{"compound": "a single Fe adatom on bare monoclinic HfO2(-111)", "method": "HSE06+D3(BJ)//r2SCAN+rVV10", "remark": "the same calculation in r2SCAN+rVV10 missed its lab check on metal adatoms; the adatom is metastable, as it's lower once it enters or rearranges the surface; functionals disagree on its spin", "adsorption energy from the free atom (negative if bound) [eV]": -1.818}
{"compound": "HfO2 (polar orthorhombic, No. 29) doped with Sr and Nb on 3.12% and 6.25% of the cation sites respectively", "system": "zero stress, single Hf29Nb2SrO64 SQS, single domain, axis 1 ∥ long axis, axis 3 ∥ P (fluorite reference)", "method": "r2SCAN+rVV10", "remark": "not checked against measurements", "piezoelectric constant d33 [pm/V]": -2.1, "piezoelectric constant d31 [pm/V]": -3.2, "piezoelectric constant d32 [pm/V]": -1.9, "piezoelectric constant d15 [pm/V]": -2.3, "piezoelectric constant d24 [pm/V]": 7.7, "piezoelectric constant d33,f of a clamped film (along c) [pm/V]": -3.69}
{"compound": "antiferrodistortive TiSrO3", "system": "hydrogen–aluminum defect pair (H_{i}–Al_{Ti}), charge +1, spin 1/2, about C1 symmetry, nucleus: O with 1 Al at 1.89 Å, 1 Ti at 2.17 Å and 2 Sr at 2.67 to 2.81 Å, with the most spin", "method": "DD-PBE0 on HSE06 geometries", "remark": "some of the distortion may be the host's own", "isotropic ¹⁷O hyperfine coupling a [MHz]": -39.7, "axial ¹⁷O hyperfine coupling b (A∥ = a + 2b) [MHz]": -77.4, "quadrupole coupling eQVzz/h of ¹⁷O [MHz]": -8.54, "net spin on the atom (in its Voronoi cell) [electrons]": 0.496}
{"compound": "amorphous Ga-Zn-O with Ga:Zn = 1:5", "system": "O atom (bonded to 4 Zn at 1.93 to 2.03 Å), quenched structure 3, no defects", "method": "LAK on r2SCAN geometries", "remark": "such values missed their lab check; a learned potential made the glass", "quadrupole coupling C_Q of ¹⁷O [MHz]": -1.89}
{"compound": "inverse spinel SnZn2O4", "space_group": "P4_122", "system": "molybdenum interstitial defect (Mo_{i})", "method": "HSE06 hybrid DFT", "remark": "a lower state may be missing; the guest may have taken a host atom's site; this method missed its lab check on levels", "zero phonon line (hole capture at charge +3) [eV]": 1.80, "relaxation energy (hole capture at charge +3) [eV]": 1.03, "mean phonon energy (hole capture at charge +3) [meV]": 67, "lower bound on the Huang Rhys factor (hole capture at charge +3)": 15.4, "classical barrier to nonradiative capture (hole capture at charge +3) [eV]": 0.14, "emission peak if radiative (hole capture at charge +3) [eV]": 0.77}
{"compound": "zinc-blende ZnS(110) with 1 ML of H2S (one per surface Zn), one-third dissociated into SH and H", "system": "band of the free S-H stretch of hydrogen-bonded SH2 bonded to Zn (one mode per cell) at the reacting site after the step S-H* + HfCl4 → S-HfCl3* + HCl, 1.2 nm² surface cell", "method": "DFT (PBEsol)", "remark": "not checked against measurements; the product may have lower forms; rough, from few k-points", "infrared intensity (per cell, summed over both in-plane directions) [km/mol]": 440}
{"compound": "OH-covered SiO2 (101) surface (α-cristobalite model) with 4.9 (Si-O)3Si-OH groups per nm²", "system": "etch step (*NH)3SiF + HF(g) + HF(g) → (*NH)2SiF2 + *NH2 + HF(g) (HF breaking the Si-N back bond, with a second HF as the proton's relay; NH in place of three of the site's O neighbours), 1.63 nm² supercell", "method": "ωB97M-V//r2SCAN+rVV10 with a CCSD(T) cluster correction", "remark": "r2SCAN+rVV10 missed its lab check on barriers; a higher saddle may lie on the way; the saddle covers only a later part of the step", "activation barrier (from the adsorbed state) [eV]": 0.44, "transition-state energy (relative to the separated reactants) [eV]": -0.40}
{"compound": "clean Mo(110) surface", "system": "surface Mo atom (bonded to 10 Mo, and to Br of the adsorbate; level with the adsorbate-free surface's top heavy atom; one of 3 alike) beside adsorbed atomic Br, coverage = 0.89/nm2", "method": "r2SCAN+rVV10", "shortest bond length Mo-Mo [Å]": 2.66, "longest bond length Mo-Mo [Å]": 3.16, "bond length Mo-Br (to the adsorbate) [Å]": 2.70}
{"compound": "reconstructed β-Si3N4(0001) surface, free of adsorbates", "system": "one impact of a neutral 50 eV Ar atom, incident at 75° from the normal, on a line that passes 0.98 Å from N at the top and 1.38 Å from Si 0.6 Å below the top, slab at 0 K, depths below the host's highest atom, negative above it", "method": "r2SCAN molecular dynamics", "remark": "one trajectory, not a mean", "kinetic energy of the slab (at 25.9 fs) [eV]": 0.01, "kinetic energy of the slab (at 30.1 fs) [eV]": 0.02, "kinetic energy of the slab (at 53.9 fs) [eV]": 2.97, "kinetic energy of the slab (at 75 fs) [eV]": 3.99, "kinetic energy of the slab (at 99.2 fs) [eV]": 4.68, "kinetic energy of the slab (at 128.1 fs) [eV]": 5.42}
{"compound": "amorphous In-Ga-O with In:Ga = 3:1", "system": "In atom (bonded to 5 O; 2.85 Å from the defect) at an O vacancy (charge +2; the missing O was bonded to 3 In; nearest metals In at 2.5 Å, In at 2.6 Å, In at 2.9 Å, Ga at 3.1 Å and In at 3.2 Å)", "method": "r2SCAN meta-GGA", "remark": "not checked against measurements; a learned potential made the glass; includes a lasting rearrangement of the glass; without the cell's charged background, about 0.2 eV higher per unit of positive charge; with the core hole its sign may differ", "initial-state In 1s binding-energy shift (relative to its element's mean in the defect-free film) [eV]": 0.33, "initial-state In 1s binding-energy shift (relative to the same atom without the defect) [eV]": 0.18}
{"compound": "amorphous In-Ga-Zn oxide (In:Ga:Zn = 3:2:1)", "system": "O atom (bonded to 2 In and 2 Ga; to 2 In and 1 Ga without the defect; 2.50 Å from the defect) at an O vacancy holding one H (charge -1; as H on metal; the missing O was bonded to 1 In, 1 Ga and 1 Zn; nearest metals In at 1.9 Å, Ga at 2.0 Å, Zn at 2.4 Å, In at 2.5 Å and Ga at 3.0 Å)", "method": "LAK on r2SCAN geometries", "remark": "such values missed their lab check; a learned potential made the glass; it may ionize in a larger cell; metals trap two of the electrons, and in HSE06 such forms are almost never as stable as charge +1; includes a lasting rearrangement of the glass", "quadrupole coupling C_Q of ¹⁷O [MHz]": -1.76}
{"compound": "ZrHfO4", "space_group": "Pc", "system": "hydrogen–magnesium defect pair (H_{i}–Mg_{Hf}), polar orthorhombic phase, Hf and Zr in alternate (001) planes, charge 0, spin 1/2, about C1 symmetry, nucleus: O with 1 Hf at 2.00 Å, 1 Zr at 2.10 Å and 1 Mg at 2.13 Å, 2.65 Å from the atom with the most spin", "method": "HSE06 hybrid DFT", "remark": "this charge is never the stable one", "isotropic ¹⁷O hyperfine coupling a [MHz]": -8.64, "axial ¹⁷O hyperfine coupling b (A∥ = a + 2b) [MHz]": -7.69, "quadrupole coupling eQVzz/h of ¹⁷O [MHz]": -0.99, "field-gradient asymmetry η": 0.74, "net spin on the atom (in its Voronoi cell) [electrons]": 0.043, "net s spin on the atom (in its PAW sphere) [electrons]": 0.001}
{"compound": "reaction Ru(cod)(CO)3* → Ru(cod)(CO)2* + CO* on Ru(0001) precovered with 7.5 NH per nm²", "system": "1.59 nm² cell, cod: 1,5-cyclooctadiene", "method": "r2SCAN+rVV10//rev-vdW-DF2", "remark": "the same calculation in rev-vdW-DF2 missed its lab check on clean surfaces' barriers; the layer has a lower arrangement that the search missed", "energy of the transition state relative to the gas-phase reactant [eV]": -3.77}
{"compound": "BAs (F-43m) with Si on 1.56% of the B sites (5.7×10²⁰ cm⁻³)", "system": "periodic array of neutral dopants, at the undoped r2SCAN lattice, no spin-orbit coupling", "method": "TASK on r2SCAN geometries", "remark": "not checked against measurements", "Fermi level above the conduction band edge (undoped host with as many electrons in rigid bands) [eV]": 0.205, "density of states at the Fermi level (undoped host with as many electrons in rigid bands) [per eV per cm³]": 4.4e+21}
{"compound": "GaAs", "system": "hydrogen–arsenic defect pair (H_{i}–As_{Ga}), charge 0, spin 1/2, about C3v symmetry, nucleus: As with 3 Ga at 2.43 Å, 4.06 Å from the atom with the most spin", "method": "r2SCAN on HSE06 geometries", "remark": "this charge is never the stable one", "net spin on the atom (in its Voronoi cell) [electrons]": 0.076}
{"compound": "TaSi2", "space_group": "P6_222", "system": "nitrogen trapped by the tantalum vacancy, N adjacent to 4 Si", "method": "r2SCAN meta-GGA", "Bader charge of N [e]": -2.33, "Bader volume of N [Å³]": 12.9}
{"compound": "atomic H adsorbed on Al-terminated θ-CuAl2(001) precovered with 16.4 H per nm²", "system": "1.46 nm² cell", "method": "rev-vdW-DF2", "remark": "this method missed its lab check on clean surfaces; the surface itself rearranges; the search may have missed a lower arrangement of the layer; may include a further rebuilding of the surface", "formation energy (against H2(g)) [eV]": 0.03, "change in adsorption energy from the clean surface (positive if weaker) [eV]": 0.12}
{"compound": "diffusion of the pair of substitutional Al and a vacancy on Ta sites along the Σ7 (21-30) twin boundary in WC-type TaN", "method": "DFT (PBEsol)", "remark": "not checked against measurements; not relaxed in its magnetic state", "segregation energy from the same defect in bulk TaN (negative if bound) [eV]": -1.00}
{"compound": "gaseous MnCp(CO)(PH3)⁺", "system": "sextet, cation of: carbonyl(cyclopentadienyl)(phosphine)manganese", "method": "B2GP-PLYP-D3(BJ)//ωB97X-D3(BJ)", "remark": "a ground state's spin is unsure", "electronic energy of the quartet relative to the sextet [eV]": 0.09}
{"compound": "aqueous conversion of [VO(C2H6O7P2)(H2O)3] (distorted octahedral, doublet, ligand bound by 2 phosphoryl O, protonated at alcohol O and phosphoryl O ×2) to [VO(C2H6O7P2)(H2O)2] (octahedral, doublet, ligand bound by 1 alcohol OH and 2 phosphoryl O, protonated at coordinated alcohol O and phosphoryl O ×2)", "system": "balanced by liquid water; ligand, in any protonation state: 1-hydroxyethane-1,1-diphosphonate", "method": "r2SCAN-D4/SMD//B3LYP-D4 with no outer waters", "remark": "not checked against measurements", "standard Gibbs energy change at 25 °C [kJ/mol]": -0.6}
{"compound": "third transition state in the aqueous cleavage of the Si-As bond of SiH2(OH)-AsH2 (a cluster model of arsenic-doped silicon) by OH⁻ with N(CH3)4⁺", "system": "3 further explicit waters, etchant at 1 mol/L, its parts already together, associative path; at this point: H transfer", "method": "B3LYP-D4/C-PCM", "Si-As distance (bond to the leaving group) [Å]": 4.158, "magnitude of the imaginary frequency [cm-1]": 1184}
{"compound": "Si(100)-2×1 saturated with one NH2 and one H per dimer (NH2 groups aligned on one side of the row)", "system": "band of the bend of SiH bonded to three Si (2 modes per cell) at the reacting site before the step N-H* + Hf(NEtMe)4 → N-Hf(NEtMe)3* + HNEtMe, 1.2 nm² surface cell", "method": "DFT (PBEsol)", "remark": "not checked against measurements", "infrared intensity (per cell, field normal to the surface) [km/mol]": 0.0}
{"compound": "4H-SiC", "space_group": "P6_3mc", "system": "oxygen–carbon defect pair (O_{i}–C_{i}), 4H polytype, charge -2, C1 symmetry, local vibrational mode: the highest of 4 found about its light atoms", "method": "r2SCAN meta-GGA", "isotope shift of the harmonic wavenumber (¹³C in place of ¹²C at the defect's C) [cm-1]": -25.8, "isotope shift of the harmonic wavenumber (¹³C in place of ¹²C at a C 1.47 Å from the defect's C) [cm-1]": -20.8}
{"compound": "O vacancy with added 2 Cl near the interface of SiO2 on Si(001) (model 2)", "system": "at a depth of 0.8 Å in the Si from interface 1", "method": "r2SCAN meta-GGA", "remark": "one site in one model; shallow levels aren't counted; includes a wider rearrangement of the stack", "stable charge across the gap of Si [e]": 0.00}
{"compound": "amorphous In-Ga-O with In:Ga = 1:1", "system": "Ga atom (bonded to 5 O; to 4 O without the defect; 3.14 Å from the defect) at interstitial H (charge -1; as a hydroxyl; nearest metals In at 2.4 Å, Ga at 2.6 Å, In at 2.8 Å, Ga at 3.1 Å and Ga at 3.3 Å)", "method": "r2SCAN meta-GGA", "remark": "not checked against measurements; a learned potential made the glass; metals trap two of the electrons, and in HSE06 such forms are almost never as stable as charge +1; without the cell's charged background, about 0.2 eV higher per unit of positive charge; with the core hole its sign may differ", "initial-state Ga 1s binding-energy shift (relative to its element's mean in the defect-free film) [eV]": -0.36, "initial-state Ga 1s binding-energy shift (relative to the same atom without the defect) [eV]": -0.21}
{"compound": "an extra N atom in amorphous TiN", "system": "mean over cells, without zero-point energy", "method": "RPBE on rescaled r2SCAN geometries", "remark": "not checked against measurements; a most stable site has a host atom moved to another place, and a lower one may have been missed; exchange with the host's own atoms wasn't searched, and may be easier; for H in metallic glasses such barriers are mostly above the measured ones; a learned potential made the glass", "activation energy of diffusion [eV]": 3.27}
{"compound": "amorphous In-Zn-O with In:Zn = 2:1", "system": "O atom (bonded to 3 In and 1 Zn; 3.48 Å from the defect) at an O vacancy (charge 0; the missing O was bonded to 3 In; nearest metals In at 1.6 Å, In at 2.0 Å, In at 2.4 Å, Zn at 3.1 Å and In at 3.5 Å)", "method": "r2SCAN meta-GGA", "remark": "not checked against measurements; a learned potential made the glass; with the core hole its sign may differ", "initial-state O 1s binding-energy shift (relative to its element's mean in the defect-free film) [eV]": 0.33, "initial-state O 1s binding-energy shift (relative to the same atom without the defect) [eV]": 0.21}
{"compound": "monoclinic ZrO2", "system": "oxygen–hafnium defect pair (O_{i}–Hf_{Zr}), charge +1, spin 1/2, about C1 symmetry, nucleus: Zr with 8 O at 2.07 to 2.58 Å, 2.58 Å from the atom with the most spin", "method": "HSE06 hybrid DFT", "remark": "this charge is never the stable one; the isotropic part is numerically unsure by about 3 MHz; the isotropic part lacks core polarization", "isotropic ⁹¹Zr hyperfine coupling a [MHz]": 3.31}
{"compound": "wurtzite ZnO", "space_group": "P63mc", "system": "N on O's site next to S on O's site, charge 0, spin 1/2, about Cs symmetry, nucleus: Zn with 3 O at 1.96 Å and 1 S at 2.29 Å, 5.22 Å from the atom with the most spin", "method": "r2SCAN on HSE06 geometries", "quadrupole coupling eQVzz/h of ⁶⁷Zn [MHz]": 13.7, "net spin on the atom (in its Voronoi cell) [electrons]": 0.015}
{"compound": "wurtzite GaN", "space_group": "P63mc", "system": "As on N's site next to B on Ga's site, charge +1, spin 1/2, about Cs symmetry, nucleus: As with 1 B at 2.22 Å and 3 Ga at 2.30 to 2.31 Å, part of the defect and with the most spin", "method": "PBEsol on HSE06 geometries", "quadrupole coupling eQVzz/h of ⁷⁵As [MHz]": 189, "net spin on the atom (in its Voronoi cell) [electrons]": 0.293}
{"compound": "underdense amorphous InGaZnO4 of density 5.53 g/cm³", "system": "Ga atom (bonded to 5 O; to 6 O without the defect; 3.87 Å from the defect) at an O vacancy with one H 2.7 Å away (charge -1; as H on metal; the missing O was bonded to 1 Ga and 2 Zn; the metals nearest to the vacant site are Ga at 1.4 Å, Zn at 1.8 Å, Ga at 2.9 Å, Zn at 3.4 Å and Ga at 3.7 Å)", "method": "r2SCAN meta-GGA", "remark": "not checked against measurements; a learned potential made the glass; metals trap two of the electrons, and in HSE06 such forms are almost never as stable as charge +1; without the cell's charged background, about 0.2 eV higher per unit of positive charge; with the core hole its sign may differ", "initial-state Ga 1s binding-energy shift (relative to its element's mean in the defect-free film) [eV]": -0.09, "initial-state Ga 1s binding-energy shift (relative to the same atom without the defect) [eV]": -0.13}
{"compound": "alpha-Al2O3", "space_group": "R-3c", "system": "C on O's site next to interstitial Cu, charge -1, atom: Cu with 1 C at 1.89 Å, 5 O at 2.02 to 2.32 Å and 2 Al at 2.16 to 2.21 Å, part of the defect", "method": "PBEsol ΔSCF on r2SCAN geometries", "remark": "such values missed their lab check, which had only other elements", "core-level Cu 2p binding-energy shift (relative to Cu on Al's site at charge -2) [eV]": 1.56}